The point defect Li_Zr in monoclinic ZrO2 (space group P21/c) (charge -2, spin 1/2, about C1 symmetry, nucleus: Zr with 7 O at 2.03 to 2.25 Å, 2.17 Å from the atom with the most spin) was studied in HSE06 (remark: this charge is never the stable one; the isotropic part is numerically unsure by about 3 MHz; the isotropic part lacks core polarization), where its zirconium-91 principal hyperfine coupling (smallest in magnitude) equals 11.9 MHz, its zirconium-91 principal hyperfine coupling (intermediate in magnitude) equals 12.1 MHz and its largest-magnitude principal value of the ⁹¹Zr hyperfine tensor equals 14.2 MHz.